{"compound": "bare W(110) surface", "system": "reaction MoCl5 → MoCl4* + Cl* at a full inhibitor layer of 2,2,6,6-tetramethyl-3,5-heptanedione (enol) (bound by Hthd → C11H19O2* + ½ H2; 1.3 per nm²), less one molecule per cell,, cell footprint 1.48 nm²", "method": "r²SCAN+rVV10", "remark": "an unconfirmed saddle", "partial charge of the reacting Mo atom at the transition state from Bader analysis [e]": 1.03, "partial charge of the reacting Cl atom at the transition state from Bader analysis [e]": -0.62}
{"compound": "bare Mo(110) surface", "system": "reaction Hf(NMe2)4 → C8H23HfN4* + H* (by C-H scission; Hf(NMe2)4 = tetrakis(dimethylamido)hafnium) at a full inhibitor layer of butanal (bound by butanal → C4H7O* + ½ H2; 5.9 per nm²), cell footprint 1.54 nm²", "method": "r²SCAN+rVV10", "partial charge of the reacting Mo atom at the transition state from Bader analysis [e]": 0.10, "partial charge of the reacting C atom at the transition state from Bader analysis [e]": 0.49, "partial charge of the reacting H atom at the transition state from Bader analysis [e]": -0.30}
{"compound": "non-crystalline SiO2 with 4.1 OH nm⁻², on which O-H* + MoOCl4 → O-MoOCl3* + HCl has taken place", "system": "reaction MoOCl3* + H2 → MoHCl3(OH)*, cell footprint 1.45 nm²", "method": "r²SCAN+rVV10", "remark": "one patch of a glass that a learned potential made; the slab has a lower form", "partial charge of the reacting Mo atom at the transition state from Bader analysis [e]": 2.49, "partial charge of the reacting O atom at the transition state from Bader analysis [e]": -0.78}
{"compound": "bare Pt(111) surface", "system": "reaction MoO2Cl2 → MoO2Cl* + Cl* at a full inhibitor layer of acetylacetone (enol) (bound by Hacac → C5H7O2* + ½ H2; 2.4 per nm²), less one molecule per cell,, cell footprint 1.67 nm²", "method": "r²SCAN+rVV10", "partial charge of the reacting Mo atom at the transition state from Bader analysis [e]": 2.28, "partial charge of the reacting Cl atom at the transition state from Bader analysis [e]": -0.43}